{"compound": "fluorinated monoclinic HfO2(001), with 7.6 bridging F per nm², then modified (added HF: 0.9 per nm²)", "system": "recoil ejection of H from the surface, individual trajectory of hydrogen recoiling perpendicularly outward from 0.04 Å below the slab's highest atom, initial kinetic energy 5.681 eV, 1 H–O bond to the surface, 0 K, 1.06 nm² cell", "method": "r²SCAN molecular dynamics", "kinetic energy of H along the surface normal at t = 1.79 fs [eV]": 3.23, "kinetic energy of H along the surface normal at t = 4.52 fs [eV]": 1.04, "kinetic energy of H along the surface normal at t = 9.25 fs [eV]": 0.37, "kinetic energy of H along the surface normal at t = 16.17 fs [eV]": 0.23}
{"compound": "Si(100)-(2×1), with one H on each dimer atom, then modified (added HCl: 5.1 per nm²)", "system": "recoil ejection of H from the surface, kick along the outward normal to the H atom, which has 1 H-Si bond to the surface and lies 1.55 Å below the highest atom, 1.18 nm² cell at 0 K, one trajectory after a recoil of 4.123 eV", "method": "r²SCAN molecular dynamics", "kinetic energy of H along the surface normal at t = 1.98 fs [eV]": 3.35, "kinetic energy of H along the surface normal at t = 4.31 fs [eV]": 1.93, "kinetic energy of H along the surface normal at t = 7.44 fs [eV]": 0.79, "kinetic energy of H along the surface normal at t = 12.57 fs [eV]": 0.25, "kinetic energy of H along the surface normal at t = 25.32 fs [eV]": 0.02, "kinetic energy of H along the surface normal at t = 62.42 fs [eV]": 0.01}